Computed values

At the rev-vdW-DF2 level, CH3N(CH3)CH2CHN(CH3)CH3 adsorbed on Co(0001) shows a nearest surface Co distance from adsorbate N of 2.10 angstrom, a nearest surface Co distance from adsorbate C of 2.08 angstrom, a nearest surface Co distance from adsorbate H of 1.80 angstrom, a longest C-N bond length in the adsorbate of 1.49 angstrom, a carbon–hydrogen bond length in the adsorbate of 1.15 angstrom and a d_C–C of the adsorbed species of 1.54 angstrom.